Calculated properties

Formula & Space group & System & Method & Result \\
\hline
SnSi$_{9}$ & C2/m & - & r²SCAN & magnetization M 0.00 μ_B/atom \\
Sn$_{3}$Zr$_{5}$N & P6$_{3}$/mcm & He interstitial defect & r²SCAN & single-atom helium binding energy in the host -3.04 eV; relaxation volume of one He interstitial 8.3 Å^3; change in total magnetic moment of the cell on adding one He atom 0.00 Bohr magnetons \\
TiZn16Ge7Si8As32 & P-4 & - & r2SCANh & cell volume per atom 21.9 Å³ per atom \\
Ti$_{23}$RhO$_{48}$ & Cm & element: O, u: Ti 0 & r2SCAN+U with 0 eV on Ti & surface oxygen vacancy formation energy 3.63 eV \\
Sn$_{2}$MnS$_{2}$Cl$_{2}$ & C2/m & - & HSE & calculated minimum direct energy gap 2.76 eV \\
Ag$_{4}$TeO$_{5}$ & C2/c & - & r2SCAN+rVV10 & compression modulus 90 GPa \\
Ti5Cu4 & I4/mmm & (110) surface & the study of adsorption in HSE06 (starting from r2SCAN's structures) & chlorine adsorption energy calculated with the HSE06 hybrid functional -2.92 eV \\
BaThO3 & Pnma & (101) surface & r2SCAN+rVV10 & γ$_{surf}$ 1.02 J/m2 \\
W$_{3}$TaB$_{4}$ & Cm & - & r²SCAN & mass density 15.29 g/cm^3; energy relative to competing phases -3 meV/atom; E$_{coh}$ per atom 7.57 eV/atom; electronic DOS g(E$_{F}$) 0.31 per eV per atom \\
AuP$_{5}$O$_{13}$ & P2$_{1}$ & - & r2SCAN+rVV10 & magnetization M 0.00 μ_B/atom \\
BaSi$_{2}$S$_{5}$ & I$\bar{4}$2m & - & HSE & calculated minimum direct energy gap 4.23 eV; calculated band gap including spin-orbit coupling 4.23 eV \\
Y$_{16}$Ba$_{32}$LiO$_{48}$F$_{15}$ & Cm & - & HSE & calculated band gap including spin-orbit coupling 1.21 eV \\